compound	space group	system	method	remark	result
wurtzite AlN	-	nitrogen self-interstitial (N_i), charge -2, spin 1/2, about Cs symmetry, nucleus: N with 3 Al at 1.77 to 1.92 Å, part of the defect, 2.08 Å from the atom with the most spin	PBEsol on HSE06 geometries	this charge is never the stable one	isotropic ¹⁴N hyperfine coupling a 32.9 MHz; axial ¹⁴N hyperfine coupling b (A∥ = a + 2b) 17.6 MHz; quadrupole coupling eQVzz/h of ¹⁴N 3.46 MHz; net spin on the atom (in its Voronoi cell) 0.363 electrons
near-interface Si dangling bond with three C back-bonds at nitrided SiO2 on polar-face 4H-SiC	-	0.7 Å into the 4H-SiC from interface 1, the Si face, (0001), of 4H-SiC against nitrided SiO2, total charge 0, reaction: Si• + H2 → Si-H + H	r2SCAN+rVV10	one path at one site in one model; a doubtful saddle; no saddle lies above both ends; the same calculation in HSE06 missed its lab check	energy of the transition state relative to the neutral dangling bond alone and H2 in the gas 0.64 eV
Pb2ZrTiO6	R3m	zirconium-site chromium (CrZr)	r2SCAN with HSE06 band edges	a charge may not be stable; such peaks were too low in GaN; this method missed its lab check on levels	emission peak if radiative (electron capture at charge 0) 1.43 eV
reaction CH3CH2CH2(a) → CH3CHCH2(a) + H(a) on PtSi(011), Si termination, b < a < c axis convention	-	-	harmonic transition-state theory on r2SCAN+rVV10//rev-vdW-DF2	the same calculation in rev-vdW-DF2 missed its lab check on barriers	log10 of the forward rate constant in s⁻¹ (200 °C) 0.4; log10 of the forward rate constant in s⁻¹ (300 °C) 2.6; log10 of the forward rate constant in s⁻¹ (400 °C) 4.1; log10 of the backward rate constant in s⁻¹ (300 °C, per site at unit coverages) -0.1
SiMe2(NMe2)2 adsorbed on bare bixbyite Y2O3(111)	-	coverage 0.52 per nm², intact	r2SCAN+rVV10	-	shortest bond from adsorbate C to surface Y 3.05 Å; shortest bond from adsorbate N to surface Y 2.68 Å; largest change in Si-N bond length on adsorption 0.072 Å; largest change in C-N bond length on adsorption 0.030 Å; largest change in Si-C bond length on adsorption -0.018 Å
low-density a-InGaZnO4 model with ρ = 5.53 g·cm⁻³	-	O atom (bonded to 2 Ga and 1 Zn; 3.22 Å from the defect) at interstitial H (charge -1; as H on metal; nearest metals In at 1.8 Å, In at 2.3 Å, Ga at 3.2 Å, Zn at 3.5 Å and Ga at 3.5 Å)	r2SCAN	not checked against measurements; a learned potential made the glass; usually not the lowest form at this charge; without the cell's charged background, about 0.2 eV higher per unit of positive charge; with the core hole its sign may differ	initial-state O 1s binding-energy shift (relative to its element's mean in the defect-free film) 0.00 eV; initial-state O 1s binding-energy shift (relative to the same atom without the defect) -0.09 eV
otherwise H-covered 4H-SiC(0001) with bilayer steps	-	reaction Br* + H* → HBr(g) (recombinative desorption) at an atom of a step's edge and a top atom bonded to it (C-Br and Si-H), 2.62 nm² cell	HSE06-D3(BJ)//r2SCAN+rVV10	r2SCAN+rVV10 missed its lab check on barriers; a spin crossing wasn't calculated; a structure isn't fully relaxed; its electronic state is in doubt	activation barrier 2.44 eV
CH3CHOH/Ni(111) adsorption system	-	-	rev-vdW-DF2	-	shortest bond from adsorbate C to surface Ni 1.95 Å; shortest bond from adsorbate O to surface Ni 2.08 Å; longest C-H bond length within the adsorbate 1.11 Å; C-C bond length within the adsorbate 1.51 Å; C-O bond length within the adsorbate 1.46 Å; O-H bond length within the adsorbate 0.98 Å
gas-phase reaction Si(OCH3)3(CH2CH2CH3) + SiH(NH2)3 → SiH(OCH3)2(CH2CH2CH3) + Si(NH2)3(OCH3)	-	second reactant: a molecular model of a hydride on nitride; surface modeled: silicon nitride	ωB97X-D3(BJ)	-	reaction entropy at 298 K and 1 bar 11.8 J/(mol K); zero-point contribution to the reaction enthalpy -0.6 kJ/mol
neutral Cl atom interacting with a neutral Pb atom in vacuum	-	lowest electronic state found, classical scattering by the repulsive part of the potential, by centre-of-mass energy	scalar-relativistic Hartree-Fock	not checked against measurements	momentum-transfer cross section (at 100 eV) 4.76 Å²; momentum-transfer cross section (at 300 eV) 2.87 Å²; momentum-transfer cross section (at 1000 eV) 1.53 Å²; momentum-transfer cross section (at 3000 eV) 0.780 Å²
an isolated pair of neutral Cl and Br atoms	-	lowest electronic state found, relative to the separate atoms	scalar-relativistic LDA	not checked against measurements	interaction energy (1.1 Å apart) 69.85 eV; interaction energy (1.2 Å apart) 43.50 eV; interaction energy (1.3 Å apart) 26.14 eV; interaction energy (1.4 Å apart) 14.84 eV; interaction energy (1.5 Å apart) 7.575 eV; interaction energy (1.6 Å apart) 2.948 eV
wurtzite AlN with Ca on 2.08% of the cation sites and O on 2.08% of the anion sites	-	stress-free, one quasi-random Al47CaN47O cell	r2SCAN+rVV10	not checked against measurements	lattice constant a 3.117 Å; lattice constant c 4.981 Å